[r2SCAN ΔSCF on r2SCAN+rVV10 geometries] amorphous InGaZnO4 with 6.9 OH groups/nm², C atom (in C2H5Ga; bonded to 2 H, C and Ga) of the adsorbed product of the step O-H* + O-GaEt2* → (O)2GaEt* + C2H6 (earlier: GaEt3 binds at O-H and loses Et as C2H6), areal coverage of 0.86 per square nanometer (remark: its lab check passed, but had no case like this; one small patch, and a learned potential made the glass; the surface is metastable, as it has a lower form; the product may have lower forms): core-level C 1s binding energy (from the vacuum level of the adsorbate-free surface, calibrated to one measured line) = 288.74 eV
[r2SCAN] monoclinic hafnium oxide [#14], defect pair of a La dopant on a Hf site and a Nb dopant on a Hf site, charge 0, atom: O with 1 Nb at 1.87 Å, 1 Hf at 2.17 Å and 1 La at 2.32 Å, 1.9 Å from the defect: Bader charge of O (ground state) = -1.19 e, change in the Bader charge of O (from the perfect crystal) = 0.10 e
[harmonic transition-state theory on r2SCAN+rVV10//rev-vdW-DF2] the reaction CCHC* → CHC* + C* on Si-terminated HfSi(210) (axes b < c < a) (remark: the same calculation in rev-vdW-DF2 missed its lab check on barriers; the surface itself rearranges): log10 of the backward rate constant in s⁻¹ (300 °C, per site at unit coverages) = 2.7
[HSE06] β-gallium oxide, defect pair of a Fe dopant on a Ga site and the H interstitial, global-minimum configuration found for each charge state (remark: the supercell may bias an open shell's anisotropy; not checked against measurements): slope of the formation energy with tensile biaxial strain in the (001) plane (charge +1, Fermi level at the valence band top) = -68 meV/%, slope of the formation energy with tensile strain under uniaxial stress along [100] (charge +1, Fermi level at the valence band top) = -22 meV/%
[LC-ωPBE-D3(BJ)/SMD//B3LYP-D4] aqueous oxidation of the Si-B bond of SiH2(OH)-BH3⁻ (a cluster model of boron-doped silicon) by H2O2 with HF, 3 extra explicit H2O, preassociated etchant at 1 mol/L, concerted oxidation (remark: this method missed its lab check): Gibbs energy of the reactant complex relative to the separated reactants (25 °C) = 13.1 kJ/mol, Gibbs energy of the transition state relative to the separated reactants (Si-O forms, B-O forms, Si-B breaks, O-O breaks and H transfer, 25 °C) = 160.5 kJ/mol, Gibbs energy of the product complex relative to the separated reactants (25 °C) = -468.5 kJ/mol
[HSE06-D3(BJ)//r2SCAN+rVV10 with a CCSD(T) cluster correction] (101)-oriented α-cristobalite SiO2 with 4.9 single surface silanol groups per square nanometer, etch step (*O)SiF3 + HF(g) + NH3(g) → *OH + NH3(g) + SiF4(g) (HF breaking the last Si-O back bond, with NH3 as the proton's relay), computational cell spanning 1.63 nm² in the surface plane (remark: r2SCAN+rVV10 missed its lab check on barriers; a barrierless path may exist; a higher saddle may lie on the way; a lower path may exist; a proton is already shared or passed in the adsorbed state; the saddle covers only a later part of the step): activation barrier (from the adsorbed state) = 0.72 eV, overall barrier (largest rise from any state to a later one, desorption included) = 1.73 eV
[r2SCAN+rVV10] bare ruthenium (0001) substrate, band of the antisymmetric C-H stretch of CH3 bonded to C (2 modes per cell) at the reacting site before the step Et* → CH2=CH2* + H* (earlier: Et is adsorbed alone), cell covering 1.0 square nanometres: mean length of the stretching bonds = 1.093 Å, Cartesian force constant between the bond's two atoms (along the bond) = 29.9 eV/Å²
[HSE06 + transition-state theory with r2SCAN prefactors] H interstitial in amorphous In-Ga-Zn-O (In:Ga:Zn = 2:1:1), 171-atom cell, configuration 4 (remark: a learned potential made the glass; the activation energy is too high, to judge by measurements): log10 of the diffusivity's Arrhenius prefactor in cm²/s (charge +1, 100 to 400 °C) = -2.7
[HSE06-D3(BJ)//r2SCAN+rVV10 with a CCSD(T) cluster correction] NH2/NH-terminated β-Si3N4(0001) (6.0 and 6.0 nm⁻², respectively), reaction N-SiBr3* + NH3 → N-SiBr2(NH2)* + HBr (co-reactant's ligand exchange; following N-H* + SiBr4 → N-SiBr3* + HBr; the grafted Si is bonded to one NH of the surface), calculated in a cell of 1.50 square nanometers (remark: not checked against measurements): adsorption energy before reaction (negative if bound) = -0.33 eV, reaction energy (from the separated reactants to the separated products) = 0.26 eV, reaction energy (from the separated reactants to the adsorbed products, before desorption) = -0.07 eV, desorption energy of the gaseous product = 0.34 eV
[PBE0-D3(BJ)/SMD//B3LYP-D4] Si-N cleavage reaction in silicon nitride wet etching by aqueous OH⁻ (model cluster Si(NH2)2F-NHSiH3), 1 M etchant, 6 more waters treated explicitly, associative channel (remark: this method missed its lab check; ωB97M-V's Si-N barriers are far below those from measured etch rates): Gibbs energy barrier at 25 °C (largest rise from the reactants or any minimum reached first) = 47.3 kJ/mol, log10 of the Eyring rate per bond in s⁻¹ (25 °C, 1 mol/L of etchant) = 4.5
[r2SCAN+rVV10] AlEt3 adsorbed on Si(111), with one Cl on each top Si atom, coverage 0.87 per nm², intact: shortest nonbonded distance from adsorbate Al to surface Cl = 3.16 Å
[rev-vdW-DF2] Cl* on Si-terminated NbSi2(10-12) with F preadsorbed at a coverage of 16.3 nm⁻², 1.53 nm² of surface per periodic cell (remark: the surface itself rearranges; the layer has a lower arrangement that the search missed; may include a further rebuilding of the surface): shortest bond from adsorbate Cl to surface Si = 2.06 Å